Simulation summary

a-SiO2 with 4.1 F atoms/nm², etch step (*O)2SiF2 + HF(g) + NH3(g) → (*O)SiF3 + *OH + NH3(g) (HF breaking the Si-O back bond, with NH3 as the proton's relay), Si site with initial bond lengths Si-F 1.56, 1.58 Å and Si-O 1.60, 1.61 Å, breaking the 1.61 Å bond, 1.45 nm² cell | r2SCAN+rVV10 (remark: a lower adsorbed state, with the proton already passed, may exist; one patch of a glass that a learned potential made; one site of one small amorphous model; the saddle covers only a later part of the step; the surface is metastable, as it has a lower form) | ΔE_ZPE, adsorbed reactant to TS: -0.03 eV
polar orthorhombic (Pca2_1) HfO2, La on 6.25% of cation sites, Gd on 6.25% of cation sites, compensating O vacancies on 3.12% of O sites, zero stress, one Hf28La2Gd2O62 special quasirandom structure (SQS) | r2SCAN meta-GGA (remark: not checked against measurements) | orientationally averaged ε_∞: 4.62
bare Ru(0001), surface Ru atom (bonded to 9 Ru, and to Cl and Mo of the adsorbate; level with the adsorbate-free surface's top heavy atom; one of 2 alike) beside the adsorbed product of the step MoCl4* → MoCl3* + Cl* (earlier: MoCl5 dissociates at its bond to Cl), coverage 0.99 per nm² | r2SCAN on r2SCAN+rVV10 geometries (remark: the product may have lower forms) | ground-state partial charge on Ru from Bader analysis: 0.08 e | final-state Bader charge of Ru, including the core-hole charge: -0.21 e | max–min spread in initial-state Ru 3d5/2 chemical shifts among like atoms: 0.09 eV
TiO2 in the rutile structure with Al on 1 of the Ti sites and H on 1 of the interstitial sites in 8 formula units, most stable candidate in the search, (101) layer of P1 symmetry locked in plane to the SnO2 lattice | DFT (PBEsol) (remark: not checked against measurements; for one orientation of the dopants) | theoretical energy gap: 2.38 eV
cyclo[CH(SiI2)CHCHCHCH]/PtSi(011), Si-terminated (axes b < a < c) | optB88-vdW//rev-vdW-DF2 (remark: the same calculation in rev-vdW-DF2 missed its lab check) | reaction energy of formation from gaseous HI, SiH4, CH4 and H2: 1.80 eV
EI fragmentation pathway GaS + e⁻ → Ga⁺ + S + 2e⁻ (gas phase) | PBE0-D3(BJ)//ωB97X-D3(BJ) (remark: not checked against measurements) | thermochemical threshold at 0 K: 9.65 eV
reaction cyclo[CCCH2CCCHCHCH]* → CH2CCCHCHCHCC* on Al/Ir-terminated IrAl(110) | RPBE//rev-vdW-DF2 (remark: the barrier may be too low, as DFT didn't follow the whole path) | forward activation barrier from the adsorbed reactant: 1.05 eV
Au_6 on single-layer WSe2, non-reacted adsorption configuration | rev-vdW-DF2 (remark: the same calculation in r2SCAN+rVV10 missed its lab check; the flat form isn't level) | energy of the heaped or upright form less the flat-lying form: -0.08 eV
gaseous GaH(NH3), name: amminehydridogallium | binary-encounter-Bethe (BEB) theory on Hartree-Fock orbitals with an ωB97M-V threshold (remark: not checked against measurements) | peak electron-impact TICS: 7.46 Å² | electron ionization (EI) cross-section peak energy: 63 eV
gaseous MnO3, name: manganese trioxide | binary-encounter-Bethe (BEB) theory on Hartree-Fock orbitals with an ωB97M-V threshold (remark: not checked against measurements; its ionization threshold is unsure; Hartree-Fock's electronic state may differ from DFT's) | total EI cross section (200 eV): 5.56 Å² | total EI cross section (500 eV): 3.72 Å² | total EI cross section (1000 eV): 2.39 Å²
Pb2ZrTiO6 in R3m, Nb on Ti's site, with the pure elements as reservoirs | r2SCAN with HSE06 band edges (remark: not checked against measurements) | ΔH_f (E_F = E_VBM + E_g/2): 0.42 eV | stable charge state q at midgap E_F: 1 e
Si (silicon) in #227, B_Si at the ISF on the (111) plane, in the q = -1 charge state | PBEsol on rescaled r2SCAN geometries (VASP) (remark: not checked against measurements; may be wrong, to judge by measurements) | ΔE_seg (site adjacent to the fault plane, nearest position, negative = segregation favored): 0.051 eV | E_seg at the most stable site near the fault, negative for binding: 0.002 eV
zinc blende Al0.67Sc0.33N co-doped with 8.33% Mg and 8.33% Ti on the cation sites, zero stress, one Al24Sc16Ti4Mg4N48 special quasirandom structure (SQS) | DFT-LDA (remark: not checked against measurements) | lattice parameter a: 4.538 Å
low-density amorphous InGaZnO4 (5.53 g/cm³), O atom (neighbours Zn at 2.04 Å (which has 5 O), Zn at 2.06 Å (4 O), In at 2.07 Å (5 O), In at 2.10 Å (5 O)), pristine structure from quench run 3, 1 eV line broadening, absolute energy scale set by the measured peak of ZnO | r2SCAN with a full core hole (remark: not checked against measurements; a learned potential made the glass) | maximum cross-section σ_max of the 1st of 4 O K-edge absorption peaks: 0.80 Mb | O K-edge XAS intensity at the top of peak 2 of 4 (as a cross section): 0.83 Mb | peak absorption cross section σ_peak at the oxygen K edge (3rd peak out of 4): 0.90 Mb | photoabsorption cross-section σ at O K-edge peak 4 of 4: 0.34 Mb
gas-phase reaction Sn(tBu)(NMe2)3 + NH3 → Sn(tBu)(NH2)(NMe2)2 + HNMe2 | PBE0-D3(BJ) | absolute value of the TS imaginary frequency: 1139 1/cm | d_TS(N-H), breaking bond: 1.328 Å | d_TS(Sn-N), breaking bond: 2.228 Å | interatomic distance between nitrogen and hydrogen in the transition state, for the bond that forms: 1.248 Å | interatomic distance between tin and nitrogen in the transition state, for the bond that forms: 2.335 Å
SiHCl3 on Mo(110) bearing a (2×1) half layer of O at threefold sites, undissociated, 0.89 molecules/nm² | r2SCAN+rVV10 (remark: at best metastable, as a reacted form is lower in r2SCAN+rVV10) | minimum nonbonded Cl(ads)···Mo(surf) distance: 3.36 Å | largest-magnitude change in Si-Cl bond length on adsorption (signed): 0.018 Å | largest-magnitude change in Si-H bond length on adsorption (signed): -0.004 Å
NRe3 in #187 | r2SCAN + SOC + Boltzmann transport (remark: the same calculation in r2SCAN missed its lab check) | phonon-limited electrical resistivity along a at 295 K: 17.7 μΩ cm | electron-phonon resistivity at 295 K along [001]: 11.8 μΩ cm | average electrical resistivity over crystal directions at 295 K, phonon scattering only: 15.2 μΩ cm
MgO (magnesium oxide) in #225, P atom occupying an O lattice site, charge 0, spin 1/2, about D3d symmetry, nucleus: O with 6 Mg at 2.06 to 2.15 Å, 3.08 Å from the atom with the most spin, mean of 6 alike | PBEsol on HSE06 geometries | ¹⁷O Fermi contact term: 2.03 MHz | ¹⁷O anisotropic HFCC A_aniso (A∥ = A_iso + 2A_aniso): -0.03 MHz | ¹⁷O nuclear quadrupole coupling e²Qq/h: 1.15 MHz | integrated spin magnetization in the atom's Voronoi volume: -0.002 electrons
thermal ALD of Ni2Si on Ni-terminated δ-Ni2Si(100) (axes b < a < c) from Ni(iPr-dad)2, then SiH3Cl, doses: 10 Pa for 2 s then 100 Pa for 10 s, with 5 s purges, iPr-dad: 1,4-diisopropyl-1,4-diazabutadiene | a mean-field microkinetic model on optB88-vdW//rev-vdW-DF2 (worse than guessing on published processes) (remark: this model missed its lab check; growth from the precursor alone may be false; the model has no sink for the precursor's carbon, so any that stays limits growth; some by-products' volatility is assumed; saturation is unsure, as dense layers rebuild the surface; unlimited, CVD-like growth from an endless supply of gas, off the film's composition, with solid C favoured) | net Ni gain per ALD cycle at a substrate temperature of 400 °C: 250 atoms/nm² | net Si gain per ALD cycle at a substrate temperature of 400 °C: 510 atoms/nm²
the gas-phase dissociative electron attachment e⁻ + PdOF → PdO⁻ + F | r2SCAN-D4//ωB97X-D3(BJ) (remark: not checked against measurements) | thermochemical threshold at 0 K: 2.42 eV
free pair of neutral beryllium and sodium atoms, lowest state found, referenced to the free atoms | scalar-relativistic Hartree-Fock (remark: not checked against measurements) | energy relative to the separated atoms at R = 1.2 Å: 9.391 eV | energy relative to the separated atoms at R = 1.3 Å: 7.487 eV | energy relative to the separated atoms at R = 1.4 Å: 6.073 eV | energy relative to the separated atoms at R = 1.5 Å: 4.916 eV | energy relative to the separated atoms at R = 1.6 Å: 3.967 eV | energy relative to the separated atoms at R = 1.8 Å: 2.556 eV
surface reaction CHCHCHC* → CCHCHC* + H* on the Al-terminated γ-TiAl(110) surface | harmonic transition-state theory on rev-vdW-DF2 (remark: this method missed its lab check on barriers) | log10(k_f/s⁻¹) at 200 °C: 8.1 | log10(k_f/s⁻¹) at 300 °C: 9.0 | log10(k_f/s⁻¹) at 400 °C: 9.7 | log10 of the reverse rate constant in s⁻¹ at 300 °C, per site at unit coverages: 5.1
wurtzite GaN with Sc on 16.7% of the cation sites, with the dopants filling whole columns along c, stress-free, Ga40Sc8N48 cell | DFT-LDA | lattice parameter a: 3.210 Å | unit-cell edge c: 5.147 Å
Si–N bond cleavage by HF together with H3O⁺ in the silicon nitride cluster model Si(NHSiH3)2F-NHSiH3 in aqueous solution, 3 additional explicit water molecules, 1 M preassociated etchant, associative pathway | ωB97M-V/SMD//B3LYP-D4 (remark: this method missed its lab check) | electronic energy of the pre-reaction complex with respect to the separated reactants: -39.8 kJ mol⁻¹ | electronic energy change from the separated reactants to the first transition state (forming the Si-F bond): -29.1 kJ mol⁻¹ | electronic energy of INT1 (adduct) relative to the isolated reactants: -95.5 kJ mol⁻¹ | electronic energy change on forming the second intermediate (an adduct) from the isolated reactants: -97.0 kJ mol⁻¹ | E_el(TS2, H transfer) − E_el(separated reactants): -85.6 kJ mol⁻¹ | E_el(INT3, adduct) − E_el(separated reactants): -105.5 kJ mol⁻¹
h-BN-like GaN with 33.3% Y substitution on the cation sublattice, layers constrained to be planar, lattice-matched in plane to wurtzite (0001), biaxially strained by -3%, one SQS supercell (Ga32Y16N48) | r2SCAN+rVV10 (remark: not checked against measurements) | lattice parameter a: 3.296 Å | unit-cell edge c: 5.894 Å
solid Ru(C12H17O)(C5Me5) (C12H17O has SMILES C=C(C)C=C1C=C([O-])CC(C)(C)C1), molecular crystal, space group P21/c, 4 formula units per primitive cell | r2SCAN+rVV10//rev-vdW-DF2 (remark: the same calculation in rev-vdW-DF2 missed its lab check on differences between like compounds) | vibrationless sublimation energy Δ_subE at 0 K: 138.7 kJ mol⁻¹ | approximate solid-to-gas enthalpy change at 298 K (static energy change − 2RT): 133.7 kJ mol⁻¹
reaction Rh(hfac)(CO)2(g) + CH3CH(CH3)OH(g) → Rh(s) + 1/2 Hhfac(g) + CH3C(CH3)O(g) + CHF3(g) + 1/4 C2H4(g) + 3 CO(g), Hhfac: hexafluoroacetylacetone (enol), hfac: hexafluoroacetylacetonate | RPBE//rev-vdW-DF2 (remark: this method missed its lab check, putting depositions too far uphill) | reaction energy from total electronic energies: 1.84 eV | free energy change of the reaction at 200 °C, 1 bar of each gas: -1.33 eV | free energy change of the reaction at 300 °C, 1 bar of each gas: -1.93 eV | free energy change of the reaction at 400 °C, 1 bar of each gas: -2.51 eV
gaseous BCl2(OEt), name: dichloro(ethoxy)borane | r2SCAN-D4//ωB97X-D3(BJ) (remark: not checked against measurements; the ion is at best metastable) | anion vertical detachment energy: 1.70 eV
aqueous oxidation of the Si-Si bond of Si(SiH3)(PH2)(OH)-SiH3 (a cluster model of silicon with phosphorus) by H2O2, stepwise oxidative pathway, 1 M etchant, 3 added explicit waters | PBE0-D3(BJ)/SMD//B3LYP-D4 (remark: this method missed its lab check; the change with temperature is unreliable) | log10(k_Eyring/s⁻¹) per bond at 80 °C with 1 mol/L etchant: -5.0
gas-phase conversion of RhCl(PF3)2 to Rh(SiH3)(PF3)2 via silylation by SiH4 with release of HCl | transition-state theory with Eckart tunneling on ωB97M-V//ωB97X-D3(BJ) (remark: not checked against measurements) | log10 k at 100 °C (high-pressure limit, k in cm³ molecule⁻¹ s⁻¹): -15.4 | log10 k at 200 °C (high-pressure limit, k in cm³ molecule⁻¹ s⁻¹): -14.8 | log10 k at 300 °C (high-pressure limit, k in cm³ molecule⁻¹ s⁻¹): -14.4 | log10 k at 400 °C (high-pressure limit, k in cm³ molecule⁻¹ s⁻¹): -14.1
β-Si3N4(0001) with 6.0 NH2/nm² and 6.0 NH/nm², band of the Mo-N stretch of N bonded to Mo and Si (mixed with the twist of NH2 bonded to two Si; Si-N stretch of N bonded to Mo and Si; one mode per cell) at the reacting site before the step N-MoF5* + NH3 → N-MoF4(NH2)* + HF (earlier: MoF6 binds at N-H and loses F as HF; one surface proton had also moved), 1.5 nm² surface cell | r2SCAN+rVV10 (remark: such values missed their lab check in r2SCAN+rVV10) | harm. freq.: 1105 1/cm
gaseous PHMe, name: hydrido(methyl)phosphorus | ωB97X-D3(BJ) | P Hirshfeld charge: 0.04 e | charge from Hirshfeld population analysis on the lone H bound to the central P: -0.01 e | Hirshfeld charge of the methyl ligand: -0.03 e | Hirshfeld spin density on P: 0.88 | Hirshfeld spin population on the terminal H atom bonded to the central P: 0.03 | Hirshfeld spin population on CH₃: 0.09